Computed values

Crystal & System & Functional & Remark & Result \\
\hline
regular Zn-O bond near the a-HfO$_2$/a-InGaZn$_4$O$_7$ interface & 0.2 Å into the amorphous HfO2 from interface 1, total charge 0, reaction: among the atoms of Zn-O + H2O, a step that breaks O-Hf and O-H and forms Ga-O, Zn-O, Zn-O, O-Hf and O-H & r2SCAN+rVV10 & one path at one site in one model; a more direct path may be much lower; the products have a lower arrangement; not checked against measurements & reverse activation energy 0.21 eV \\
Si(100)(2×1) with two H atoms per dimer (one on each Si) & etch step (*Si)SiBr3 → *SiBr + SiBr2(g) (SiBr2 leaving; once the site has reacted with 2 HBr), in-plane cell area of 1.18 nm² & r2SCAN+rVV10 & this method missed its lab check on barriers; may include the relief of strain in an etched pit; the saddle may be that of another motion & backward barrier from the surface-bound products 0.17 eV \\
regular O atom near the interface of amorphous Al2O3 on ZnO(11-20) & 1.3 Å into the amorphous Al2O3 from interface 2, total charge +1, reaction: O-H → H on another O, sought towards the channel's middle & r²SCAN & one path at one site in one model; not checked against measurements & reverse activation energy 0.53 eV \\
C dangling bond back-bonded to three Si atoms near the Al$_2$O$_3$/4H-SiC(0001) interface & 1.0 Å into the 4H-SiC from interface 2, the C face, (000-1), of 4H-SiC against Al2O3, total charge 0, reaction: among the atoms of C• + H2, a step that breaks C-H and Al-H and forms C-H, Al-H and Al-H & r²SCAN & one path at one site in one model; a more direct path may be much lower; an end point may not be fully relaxed; more than one step, with one saddle converged; the same calculation in HSE06 missed its lab check & reverse activation energy 0.88 eV \\
Si$_{0.5}$Ge$_{0.5}$(100) (2×1) reconstruction with one F on each atom of the dimers & etch step F(g) → F (on its neighbour Si), with the surface's Si-Si parted (the first reaction of F• near the Ge-Si dimer bond of (*Ge)2(*SiF)GeF), cell area 1.22 nm² & rev-vdW-DF2//r2SCAN+rVV10 & r2SCAN+rVV10 missed its lab check on barriers; a barrierless path may exist; a lower path may exist; a structure isn't fully relaxed; another bond may react more easily; its electronic state is in doubt; one random arrangement of the alloy; semilocal DFT tends to lower or remove radicals' barriers; the etchant has already bound at the start; the saddle covers only part of the step; the saddle may be that of another motion & reverse activation energy 0.79 eV \\
α-cristobalite SiO$_2$(101) with 4.9 Q3 silanols (single Si-OH) per nm² & reaction O-Zr(NMe2)3* + H → O-Zr(NMe2)2* + HNMe2 (ligand's removal by a hydrogen atom; following O-H* + Zr(NMe2)4 → O-Zr(NMe2)3* + HNMe2; the grafted Zr is bonded to one O and one OH of the surface), surface supercell of 1.63 nm² & rev-vdW-DF2//r2SCAN+rVV10 & not checked against measurements; a lower path may exist; other bonds change too & backward barrier from the adsorbed products 1.04 eV; energetic span δE, max(E$_j$ − E$_i$) with state j after state i, desorption included 0.63 eV \\
trivalent silicon defect bonded to three oxygen atoms near the SiO$_2$/Si(001) interface in model 2 & 2.6 Å into the amorphous SiO2 from interface 1, total charge 0, reaction: Si-H → bare Si + H on a nearby anion & RPBE & one path at one site in one model; the products have a lower arrangement; the same calculation in HSE06 missed its lab check & reverse activation energy 0.81 eV; ΔE = E$_{final}$ − E$_{initial}$ 2.53 eV \\
bare Mo(110) surface & reaction WCl4* → WCl3* + Cl* (further dissociation; following WCl5 → WCl4* + Cl*; the grafted W is bonded to four Mo of the surface), surface supercell of 1.12 nm² & RPBE//r2SCAN+rVV10 & not checked against measurements; other bonds change too & reverse activation energy 0.63 eV \\
C dangling-bond center (C occupying an outermost-layer Si site, three back bonds to C) near the interface in model 4 of SiO$_2$ on the (0001) and (000-1) faces of 4H-SiC & 0.9 Å into the 4H-SiC from interface 1, the Si face, (0001), of 4H-SiC against SiO2, total charge 0, reaction: C-H → bare C + H on a nearby anion & r²SCAN & one path at one site in one model; the products have a lower arrangement; the same calculation in HSE06 missed its lab check & reverse activation energy 0.13 eV; ΔE = E$_{final}$ − E$_{initial}$ 3.91 eV \\
dangling bond on a silicon atom with two nitrogen and one oxygen nearest neighbors, in the vicinity of the Si$_4$O$_5$N$_2$/Si(001) interface & 1.9 Å into the amorphous Si4O5N2 from interface 1, total charge +1, reaction: Si-H + H on an anion → bare Si + H2 & HSE06 & one path at one site in one model; the bonds that change differ from those named; not checked against measurements & reverse activation energy 1.12 eV \\
a Si dangling bond (backed by three Si) near the interface of HfSiO4 on Si(001) & 0.6 Å into the Si from interface 1, the upper (001) face of Si against HfSiO4, total charge 0, reaction: Si• + H2O → Si-OH + H & r²SCAN & one path at one site in one model; the released atom ends up bonded, not free; an end point may not be fully relaxed; more than one step, with one saddle converged; the path dips below its end; the products have a lower arrangement; not checked against measurements & reverse activation energy 0.59 eV \\
ScF$_3$(100) at its fivefold site & ligand transfer F* + BCl3 → Cl* + BFCl2, which hands Cl to a top Sc atom (originally bonded to 5 F), cell area 1.62 nm² & HSE06-D3(BJ)//r2SCAN+rVV10 & r2SCAN+rVV10 missed its lab check on barriers; a higher saddle may lie on the way; a lower path may exist; the saddle covers only part of the step & backward barrier from the adsorbed product state 0.85 eV \\
unsaturated bond on Ge coordinated by three O atoms close to where nitrided GeO$_2$ meets the Ge(001) surface & 5.1 Å into the amorphous GeO2 from interface 1, total charge 0, reaction: Ge• + H2 → Ge-H + H & r²SCAN & one path at one site in one model; the end was held apart, and is no minimum; a doubtful saddle; no saddle lies above both ends; not checked against measurements & reverse activation energy 0.00 eV \\
GaN(0001), with three Cl for every four top Ga atoms & etch step *GaCl + *N + HF(g) + H2O(g) → *GaCl-F + *N-H + H2O(g) (HF splitting its H-F bond over GaCl and N, with H2O as the proton's relay), site with one N atom initially bonded to four Ga atoms (1.93, 1.94, 1.95, 1.98 Å), 1.05 nm² surface cell & RPBE//r2SCAN+rVV10 & not checked against measurements; a higher saddle may lie on the way; other bonds change too; the polar slab has an unscreened field; the product isn't quite the equation's; the saddle covers only a later part of the step; the saddle covers only part of the step & backward barrier from the adsorbed product state 1.01 eV \\
β-Si$_3$N$_4$(0001) surface with 6.0 NH$_2$/nm² and 6.0 NH/nm² & reaction N-H* + Si(nPr)Cl3 → N-Si(nPr)Cl2* + HCl (first ligand exchange), surface supercell of 1.50 nm² & rev-vdW-DF2//r2SCAN+rVV10 & r2SCAN+rVV10 missed its lab check on barriers; other bonds change too & backward barrier from the adsorbed products 1.16 eV; energetic span δE, max(E$_j$ − E$_i$) with state j after state i, desorption included 0.98 eV \\
a Ga dangling bond (backed by three N) near the interface of Si3N4 on GaN(1-100) & 0.7 Å into the GaN from interface 1, total charge 0, reaction: Ga• + H2 → Ga-H + H & r²SCAN & one path at one site in one model; the end was held apart, and is no minimum; a doubtful saddle; no saddle lies above both ends; not checked against measurements & reverse activation energy 0.00 eV \\